Q: What does ωB97X-D3(BJ) give for gaseous RhI(CO)3⁺ (doublet, cation of: tricarbonyliodorhodium)?
A: The Rh-I distance is 2.519 Å, the shortest Rh-C distance (center to ligand) is 1.972 Å, the longest Rh-C distance (center to ligand) is 1.977 Å, the smallest C-Rh-C angle is 93 degrees, the largest C-Rh-C angle is 173 degrees and the smallest C-Rh-I angle is 87 degrees.